Simulation summary

Task: estimate the HSE06 result for CaSb4O9 (P2/c).
Answer: calculated smallest direct gap 3.58 eV, crystal density 5.77 g cm⁻³ and E_compound − E_competing phases 141 meV atom⁻¹

Task: estimate the HSE06 result for Cu2ZnSiTe2S2 (No. 5).
Answer: calculated smallest direct gap 1.83 eV

Task: estimate the HSE06 result for Ga2SiS (No. 122).
Answer: calculated smallest direct gap 2.18 eV, crystal density 3.82 g cm⁻³ and E_compound − E_competing phases 60 meV atom⁻¹

Task: estimate the HSE06 result for Zn2WO4(SeO3) (P21).
Answer: calculated smallest direct gap 5.84 eV, crystal density 5.24 g cm⁻³ and E_compound − E_competing phases 11 meV atom⁻¹